Simulation summary

a mean-field microkinetic model on optB88-vdW//rev-vdW-DF2 (worse than guessing on published processes) predicts that thermal ALD of Ni2Si on Ni-terminated δ-Ni2Si(100) (axes b < a < c) from Ni(EtCp)2, then SiH2Cl2 (doses: 10 Pa for 2 s then 100 Pa for 10 s, with 5 s purges) (remark: this model missed its lab check; growth from the precursor alone may be false; the model has no sink for the precursor's carbon, so any that stays limits growth; some by-products' volatility is assumed; unlimited, CVD-like growth from an endless supply of gas, off the film's composition, with solid C favoured) has a net growth per cycle of nickel at a deposition temperature of 200 °C of 0.27 atoms/nm², a net growth per cycle of silicon at a deposition temperature of 200 °C of 0.39 atoms/nm², a net growth per cycle of nickel at a deposition temperature of 300 °C of 5.3 atoms/nm² and a net growth per cycle of silicon at a deposition temperature of 300 °C of 9.5 atoms/nm².
a mean-field microkinetic model on optB88-vdW//rev-vdW-DF2 (worse than guessing on published processes) gives thermal ALD of NiSi2 on Si-terminated NiSi2(111) from NiCl2, then SiH3N(CH3)2 (doses: 10 Pa for 2 s then 100 Pa for 10 s, with 5 s purges) (remark: this model missed its lab check; growth from the precursor alone may be false; some by-products' volatility is assumed; saturation is unsure, as dense layers rebuild the surface; self-limited growth, off the film's composition) a net growth per cycle of nickel at a deposition temperature of 100 °C of 0.74 atoms/nm² and a net growth per cycle of silicon at a deposition temperature of 100 °C of 0.41 atoms/nm².
a mean-field microkinetic model on r2SCAN+rVV10//rev-vdW-DF2 (worse than guessing on published processes) predicts that thermal ALD of NiSi on Ni/Si-terminated NiSi(111) from NiCp(NO), then SiHCl3, then H2 (doses: 10 Pa for 2 s then 100 Pa for 10 s then 100 Pa for 10 s, with 5 s purges) (remark: this model missed its lab check; the model has no sink for the precursor's carbon, so any that stays limits growth; saturation is unsure, as dense layers rebuild the surface; no growth of NiSi, with solid Si3N4 favoured; that may be false, as this functional puts deposition too far uphill; not yet steady) has a net growth per cycle of nickel at a deposition temperature of 100 °C of 0.0083 atoms/nm² and a net growth per cycle of silicon at a deposition temperature of 100 °C of 0.00 atoms/nm².